Simulation summary

| Crystal | Case | Theory | Remark | q_Bader(Pd) at the migration saddle [e] | Total spin magnetic moment at the top of the migration barrier [μ_B] | d_min(Pd–X), X = any atom, migration saddle point [Å] | Saddle-point strain energy of the amorphous network during migration [eV] |
|---|---|---|---|---|---|---|---|
| interstitial Pd in a-SiCN:H with 39 at.% H | charge 0, mean over cells | r2SCAN meta-GGA | the glass is a bond-switching model | -0.06 | 0.0 | 1.77 | 0.71 |